{"formula": "homogeneous gas reaction in which TiHCl3 and SiH4 swap ligands to yield TiH2Cl2 and SiH3Cl", "xc": "transition-state theory with Eckart tunneling on ωB97M-V//ωB97X-D3(BJ)", "remark": "not checked against measurements", "log10 P_rxn (per collision, T = 100 °C, high-pressure limit)": -18.3, "log10 P_rxn (per collision, T = 200 °C, high-pressure limit)": -15.4, "log10 P_rxn (per collision, T = 300 °C, high-pressure limit)": -13.4, "log10 P_rxn (per collision, T = 400 °C, high-pressure limit)": -12.1}
{"formula": "cubic Al3InP4", "sg": "P-43m", "case": "Mn at an interstitial site (Mn_{i}), chemically ordered alloy, elemental reservoirs (Δμ_i = 0 for all species)", "xc": "r2SCAN with HSE06 band edges", "remark": "a lower state may be missing; not checked against measurements", "formation energy with the Fermi level at midgap [eV]": 1.15, "most stable charge state with the Fermi level at midgap [e]": 2}
{"formula": "fluorinated wurtzite ZnO(10-10), with 11.9 F per nm²", "case": "etch step HF(g) → F (on 3 Zn) + H (on 1 O), with the surface's O-Zn parted (HF splitting its H-F bond, starting over Zn and O), 1.34 nm² cell", "xc": "r2SCAN+rVV10", "remark": "not checked against measurements; the surface is metastable, as it has a lower form", "adsorption energy of the pre-reaction complex (negative if exothermic) [eV]": -0.62, "E_rxn (product minus isolated reactants) [eV]": -1.14}
{"formula": "m-hafnium dioxide", "case": "Nb–Sc complex (Nb_{Hf}–Sc_{Hf}), charge +1, spin 1/2, about C1 symmetry, nucleus: Hf with 7 O at 2.05 to 2.23 Å, 2.23 Å from the atom with the most spin", "xc": "PBEsol on HSE06 geometries", "atomic spin population (Voronoi partitioning) [electrons]": -0.009}
{"formula": "TaCp(CO)3 adsorbed on N-terminated ε-TaN(10-11)", "xc": "optB88-vdW//rev-vdW-DF2", "remark": "the same calculation in rev-vdW-DF2 missed its lab check; some starts fell apart, so it may be short-lived", "reaction energy to form it from solid tantalum and gaseous CH4, H2O and H2 [eV]": 5.72}
{"formula": "a-In–Ga–Zn–O with cation ratio In:Ga:Zn = 1:4:1", "case": "Ga atom (bonded to 5 O; 3.61 Å from the defect) at interstitial H (charge -1; as H on metal; nearest metals Ga at 1.5 Å, Ga at 2.6 Å, Ga at 2.6 Å, In at 2.9 Å and Zn at 3.2 Å)", "xc": "LAK on r2SCAN geometries", "remark": "such values missed their lab check; a learned potential made the glass; usually not the lowest form at this charge; includes a lasting rearrangement of the glass", "C_Q(⁷¹Ga) [MHz]": 15.6}
{"formula": "surface reaction AlCl3* → AlCl2* + Cl* over Al3Sc(111) (Al/Sc termination) at an acac coverage of 2.5 per nm²", "case": "2.03 nm² cell, acac: acetylacetonate", "xc": "optB88-vdW//rev-vdW-DF2", "remark": "the same calculation in rev-vdW-DF2 missed its lab check on clean surfaces' barriers; the barrier may be too high, as the path starts above the reactants' lowest state; the clean surface's cell may differ in width", "E_TS(covered) − E_TS(clean), both relative to the gas phase [eV]": 0.33}
{"formula": "α-cristobalite SiO2(101) with 4.9 F per nm²", "case": "one impact of a neutral 25 eV Ar atom, incident along the normal, on a line that passes 0.67 Å from F 0.9 Å above the top and 1.21 Å from Si 0.6 Å below the top, slab at 0 K", "xc": "r2SCAN", "remark": "not checked against measurements; one trajectory, not a mean", "residual energy change ΔE (relaxed slab and departed species at rest minus unperturbed slab and free projectile) [eV]": 3.29}
{"formula": "ZrS2", "sg": "P-3m1", "case": "cleavage on the (0001) plane, 1T polytype", "xc": "r2SCAN+rVV10", "remark": "this method missed its lab check; leaves out plastic flow and lattice trapping", "Griffith critical stress intensity factor K_Ic [MPa m^0.5]": 0.104}
{"formula": "O vacancy with 2 N in place of 2 O beside it near the interface of amorphous HfO2 on amorphous In2O3", "case": "1.0 Å into the a-HfO2 from interface 1", "xc": "TASK", "remark": "one site in one model; shallow levels aren't counted; involves a charge at which two N have bonded as N2 or its anion; the defect moves or rebonds away from this site; includes a wider rearrangement of the stack; its depth differs with its charge", "stable charge state at the VBM of amorphous In2O3 [e]": 6, "stable charge state at the CBM of amorphous In2O3 [e]": 2}
{"formula": "bare Mo(110)", "case": "band of the wag of NH2 bonded to two Mo (mixed with the twist of NH2 bonded to two Mo; the lower in wavenumber of 2 such; one mode per cell) at the reacting site after the step N2H4 → NH2* + NH2* (N2H4 dissociates at its N-N bond), 1.1 nm² cell", "xc": "r2SCAN+rVV10", "remark": "such values missed their lab check in r2SCAN+rVV10; the product may have lower forms", "harmonic wavenumber [cm-1]": 677, "ν̃_harm with H replaced by ²H [cm-1]": 517}
{"formula": "antiferrodistortive strontium titanium oxide", "case": "Hg-for-Ti substitution (Hg_{Ti}), total magnetization (μB): 0 for q = 0, 1 for q = -1, metastable minimum for q = 0", "xc": "HSE06", "remark": "one charge is never the lowest (negative U); depends on the cell's size; may include a distortion of the host itself; such energies were too low in their lab check", "E_em for electron capture at q = 0 (vertical, if radiative) [eV]": 1.10, "vertical optical transition energy for hole ionization at q = 0 [eV]": 2.25}